Computed values

Within HSE06-D3(BJ)//r2SCAN+rVV10, a neutral Ge atom on Ga's site in GaN(0001)-2×2, N adatom structure, H-covered (1.05 nm² surface cell) (remark: r2SCAN+rVV10 missed its lab check; the polar slab has an unscreened field) is found to have a segregation energy from the fifth atomic layer to the top atomic layer (a covered site) (negative if favourable) of -0.62 eV, a segregation energy from the fifth atomic layer to the top atomic layer (a site that bears an adatom) (negative if favourable) of -0.68 eV and an energy of segregation to atomic layer 3 from atomic layer 5 (negative values favor segregation) of -0.30 eV.

A neutral In atom on Ga's site in H-covered GaN(0001) (H on three top atoms in four, 1.05 nm² cell) was studied in ωB97M-V//r2SCAN+rVV10 (remark: r2SCAN+rVV10 missed its lab check), where its segregation energy from the fifth atomic layer to the top atomic layer (a covered site) (negative if favourable) equals -0.45 eV, its segregation energy from the fifth atomic layer to the top atomic layer (a threefold site) (negative if favourable) equals -0.15 eV and its energy of segregation to atomic layer 3 from atomic layer 5 (negative values favor segregation) equals 0.01 eV.